Formula; System; Method; Remark; Result
O vacancy in the vicinity of the a-SiO2/a-ZrO2 interface; 5.7 Å into a-ZrO2 from interface 2, 3 Zr neighbors, EF = E_VBM(a-ZrO2), O2 molecule reference; r2SCAN; "one site in one model; a lower structure may be missing; not checked against measurements"; formation energy (charge +2) 0.83 eV
N vacancy near the interface of Si3N4 deposited on the polar faces of GaN; 1.8 Å deep in a-Si3N4 on N-face GaN (000-1), interface 2, 3 Si neighbours, Fermi level at the GaN valence-band maximum, chemical potential from the N2 molecule; HISS; "one site in one model; not checked against measurements"; "formation energy (charge +3) -2.71 eV; formation energy (charge +2) -1.39 eV; formation energy (charge +1) 0.73 eV; formation energy (charge 0) 4.15 eV; formation energy (charge -1) 5.99 eV"
Hf(CH3O)(MeCp)(CH3) adsorbed on Hf/N-terminated HfN(100); -; optB88-vdW//rev-vdW-DF2; the same calculation in rev-vdW-DF2 missed its lab check; formation energy (against Hf(s), CH4(g), H2O(g) and H2(g)) 3.22 eV
oxygen vacancy (V_O) in amorphous aluminum tin zinc oxide with Al:Sn:Zn = 1:2:4; site-averaged, EF at the CBM, relative to ½O2; HSE06; "a learned potential made the glass; not checked against measurements"; "formation energy (charge +2) 3.84 eV; formation energy (charge 0) 3.27 eV"